Formula & Symmetry & System & Theory & v_t (polycrystal) [km/s] & Debye temperature (elastic) [K] \\
\hline
Y4As3P & Pm-3m & - & PBEsol & 3.230 & 372.6 \\
BeZnSe2 & R3m & under biaxial strain of +1.5% in the (0001) plane & PBEsol & 2.748 & 335.1 \\
Mg8Si3Ge & Pm-3m & - & LDA & 4.402 & 527.2 \\
LiCuGa2Te4 & I-4 & - & PET-OMAD-S (machine-learned potential) & 1.803 & 198.1 \\